{"formula": "SrAuAl₂", "sg": "Cmcm, orthorhombic", "xc": "r²SCAN", "cell volume per atom [A^3/atom]": 23.0}
{"formula": "Ti₈Pd₃Ag", "sg": "P4/mmm, tetragonal", "xc": "r²SCAN", "cell volume per atom [A^3/atom]": 16.3}
{"formula": "SrPb2Sb2", "sg": "R-3m", "xc": "r2SCAN+rVV10", "cell volume per atom [A^3/atom]": 34.5}
{"formula": "Na₅NdW₄O₁₆", "sg": "I4₁/a, tetragonal", "xc": "r²SCAN", "cell volume per atom [A^3/atom]": 14.7}
{"formula": "Li₄MgAu₂Sn", "sg": "P4̄m2, tetragonal", "xc": "r²SCAN", "cell volume per atom [A^3/atom]": 16.7}
{"formula": "C₁₅H₁₅Cl₂N₅OPd", "sg": "P1̄, triclinic", "xc": "r2SCAN+rVV10", "cell volume per atom [A^3/atom]": 10.6}
{"formula": "Pd₇AuGa₂", "sg": "I4/mmm, tetragonal", "xc": "r²SCAN", "cell volume per atom [A^3/atom]": 16.0}
{"formula": "Li3PSe4", "sg": "P-43m", "xc": "r2SCAN+rVV10", "cell volume per atom [A^3/atom]": 29.7}